Crystal	Space group	Theory	Result
Ta4Ni4Ir5	I4/m	r²SCAN	nearest neighbours (Ta–Ni) 2.53 Å; nearest neighbours (Ta–Ir) 2.62 Å
Pr6Fe13Hg	I4/mcm	r²SCAN	electrons outside the atoms per formula unit 0.02
FeNi6Pt5	Immm	r²SCAN	volume 13 Å³/atom
spinel germanium nitride	-	r²SCAN	electron density of states mass 0.88 m_e; effective density of conduction states at 300 K 2.1e+19 per cm³; distance to the next conduction band 0.00 eV; hole mass 1.1 m_e; hole density of states mass 9.0 m_e; effective density of valence states at 300 K 6.8e+20 per cm³
ZnCrTiS4	Imma	r²SCAN	formation energy -1.2 eV/atom
Ca3YHf2As6	C2/m	r²SCAN	calculated band gap with spin-orbit coupling 0.00 eV
BaNi2(PO4)2	R-3	r²SCAN+U	nearest neighbours (P–O) 1.51 Å; nearest neighbours (Ni–O) 2.06 Å; nearest neighbours (Ba–O) 2.86 Å
K3Al4(PO4)2F9	P2_1/m	r²SCAN shifted to the HSE06 gap	refractive index at long wavelengths 1.47; electronic permittivity 2.16; refractive index at 589 nm 1.48; birefringence at long wavelengths 0.005; birefringence at 589 nm 0.006; Abbe number 110